DFT results

Crystal, System, Method, Remark, Result
α-quartz silica, "phosphorus–vacancy defect pair (P_Si–V_O), charge 0, spin 1/2, about C1 symmetry, nucleus: O with 2 Si at 1.61 to 1.64 Å, 1.64 Å from the atom with the most spin, the lower in isotropic coupling's size of 2 such", HSE06 hybrid DFT, -, ¹⁷O Fermi contact term -39.0 MHz; ¹⁷O anisotropic hfi parameter (A∥ − a)/2 -2.68 MHz; eQV_zz/h at the ¹⁷O nucleus -5.57 MHz; η_EFG 0.12; Voronoi spin population of the atom 0.018 electrons; site-projected net spin of s character (PAW sphere) 0.004 electrons
monoclinic hafnium oxide, "iron incorporated on the hafnium sublattice (Fe_Hf), charge +1, spin 5/2, about C1 symmetry, nucleus: O with 1 Fe at 1.98 Å and 3 Hf at 2.18 to 2.46 Å, 1.98 Å from the atom with the most spin", PBEsol on HSE06 geometries, not a gapped ground state in this method, ¹⁷O Fermi contact term -3.38 MHz; ¹⁷O anisotropic hfi parameter (A∥ − a)/2 1.34 MHz; eQV_zz/h at the ¹⁷O nucleus -3.33 MHz; Voronoi spin population of the atom 0.073 electrons
alpha-alumina, "zinc incorporated on the aluminum sublattice (Zn_Al), charge +1, spin 1, about C3 symmetry, nucleus: O with 4 Al at 1.87 to 1.99 Å, 2.63 Å from the atom with the most spin, mean of 3 alike", r2SCAN on HSE06 geometries, in a test radical the isotropic part was over 25% off the all-electron value, ¹⁷O Fermi contact term -4.49 MHz; ¹⁷O anisotropic hfi parameter (A∥ − a)/2 -5.18 MHz